Calculated properties

DFT-PBEsol gives NbVP2 in Imm2, no. 44 a ΔHf of -1.0 eV atom⁻¹.